Computed values

formula & system & theory & remark & mean O-Ru ICOHP (added O bonded to 3 Ru, in an hcp hollow) [eV] & mean O-Ru bond order ICOBI (added O bonded to 3 Ru, in an hcp hollow) \\
\hline
Ru(0001) + 11.9 O/nm² (adsorbed on the bare surface) & 0.76 nm² surface cell & r2SCAN+rVV10 & from a provisional projection & -3.54 & 0.49 \\